Simulation summary

CoAsS (Pmn21) by r2SCAN+rVV10 => magnetic moment 0.00 μB per atom
−0.025%-strained Si with [Sb] = 7 × 10¹⁴ cm⁻³ by VASP (PBEsol) => BE 35.9 meV, root-mean-square radius 3.11 nm, carrier freeze-out temperature 58.0 K